[Boltzmann equation in r2SCAN+U] MgFeAlO4 in Imma, temperature: 300: mean relative phonon linewidth at 300 K (BTE, r2SCAN+U) = 0.75 %, off-diagonal share of the phonon thermal conductivity at 300 K in an r2SCAN+U BTE calculation = 1.77 %
[Boltzmann equation in r2SCAN+U] calcite-type CrBO3, temperature: 300: mean relative phonon linewidth at 300 K (BTE, r2SCAN+U) = 0.53 %, off-diagonal share of the phonon thermal conductivity at 300 K in an r2SCAN+U BTE calculation = 0.71 %
[Boltzmann equation in r2SCAN+U] Mg15CoO16 in P4/mmm, #123: mean relative phonon linewidth at 300 K (BTE, r2SCAN+U) = 0.80 %
[Boltzmann equation in r2SCAN+U] CrWO4 in Cmmm, temperature: 300: mean relative phonon linewidth at 300 K (BTE, r2SCAN+U) = 0.87 %, off-diagonal share of the phonon thermal conductivity at 300 K in an r2SCAN+U BTE calculation = 0.52 %
[Boltzmann equation in r2SCAN+U] AlMo(BO3)2 in R-3, #148, temperature: 300, grain: 20: mean relative phonon linewidth at 300 K (BTE, r2SCAN+U) = 0.59 %, off-diagonal share of the phonon thermal conductivity at 300 K in an r2SCAN+U BTE calculation = 0.85 %
[Boltzmann equation in r2SCAN+U] Cs12Cu5V6O24 in P-1, #2, temperature: 300: mean relative phonon linewidth at 300 K (BTE, r2SCAN+U) = 8.91 %
[Boltzmann equation in r2SCAN+U] Mg4VO5 in I4/mmm, temperature: 300: mean relative phonon linewidth at 300 K (BTE, r2SCAN+U) = 0.79 %, off-diagonal share of the phonon thermal conductivity at 300 K in an r2SCAN+U BTE calculation = 1.55 %
[Boltzmann equation in r2SCAN+U] Cs5NiO4 in Pbca, #61, temperature: 300: mean relative phonon linewidth at 300 K (BTE, r2SCAN+U) = 18.94 %